DFT results

Crystal & Space group & System & Theory & Remark & Result & experiment \\
\hline
Ir2 Mn1 Pt1 & Pmmm, orthorhombic & fixed Co2PtMn cell & DFT-r2SCAN & - & electronic DOS in a window of about ±0.4 eV centered on the Fermi energy 1.038 states/eV per atom & - \\
C4 O1 Sn5 & Immm, orthorhombic & +1.5% (001) biaxial strain & DFT-r2SCAN & - & electronic DOS in a window of about ±0.2 eV centered on the Fermi energy 0.145 states/eV per atom; E_strained − E_unstrained 6.334 meV/atom; average in-plane normal stress (+ tensile, − compressive) 4.724 GPa & - \\
Ca2Au5Al2 & P4/mmm & -1% biaxial strain in the (100) plane & BLYP & - & volume 22.3 Å3/atom & - \\
Ba2SnBi5 & I4mm & - & DFT-r2SCAN & - & stiffness matrix element C33 41.27 GPa; stiffness matrix element C44 17.91 GPa; ν_VRH 0.320; longitudinal sound velocity vl (polycrystalline) 2.508 km s⁻¹; S-wave velocity of the polycrystalline material 1.291 km s⁻¹; ΘD (elastic) 131.8 K & - \\
Al2 U1 & Fd-3m, cubic & - & DFT-PBEsol & - & volume 18.4 Å3/atom & - \\
Ag3 In2 Sn2 & I4mm, tetragonal & -1% (001) biaxial strain & DFT-PBEsol & - & electronic DOS in a window of about ±0.2 eV centered on the Fermi energy 0.316 states/eV per atom; E_strained − E_unstrained 0.139 meV/atom; average in-plane normal stress (+ tensile, − compressive) -0.159 GPa & - \\
Sc3CoIn & P63/mmc & - & MACE-MPA-0 (machine-learned potential) & - & formation enthalpy -0.32 eV per atom & - \\
Br3 Cs1 Pd1 & P63/mmc, hexagonal & - & MACE-MPA-0 (machine-learned potential) & without LO-TO splitting & top zone-centre optical mode 196 cm⁻¹ & - \\
Ac2 Hf1 N2 O2 & I4/mmm, tetragonal & - & mBEEF & - & R(589 nm) 15.70 %; n(589 nm) 2.288; extinction coefficient k at 589 nm 0.214; n(193 nm) 2.720; extinction coefficient k at 193 nm 0.971 & - \\
C1 Mg1 Mn2 & R3m, rhombohedral & - & DFT-PBEsol & - & volume 11.9 Å3/atom & - \\
Ag5 Ni1 Pt4 & Pmmm, orthorhombic & - & r²SCAN+rVV10 & doubtful & volume 15.6 Å3/atom & - \\
α-NiMoO4 & C2/m & +2.4% biaxial strain in the (100) plane, other dimensions held & DFT-HSE06 & doubtful & electron band mass 1.57 m₀ & - \\
Ni2TeSe3 & C2/m & - & DFT (LDA) & - & electronic DOS in a window of about ±0.4 eV centered on the Fermi energy 0.515 states/eV per atom & - \\
As1 Ge1 Ni1 Zr1 & P4/nmm, tetragonal & - & DFT-r2SCAN & - & electronic DOS in a window of about ±0.2 eV centered on the Fermi energy 0.597 states/eV per atom; spin polarisation of the electronic states near the Fermi level -53.63 %; max. atomic spin moment ms 0.271 Bohr magnetons & - \\
Hf4 Mn1 Rh3 & P4/mmm, tetragonal & +2.4% strain along the [110] axis, no transverse cell relaxation & DFT-HSE06 & - & electronic DOS in a window of about ±0.2 eV centered on the Fermi energy 0.407 states/eV per atom; applied uniaxial stress (σ > 0 for tension) 6.270 GPa & - \\
In2Te3 & I41md & - & r²SCANh & - & theoretical smallest valence-to-conduction band gap at the same k-point 2.179 eV & In2Te3 (F-43m): smallest direct gap 1.14 eV (298 K) \\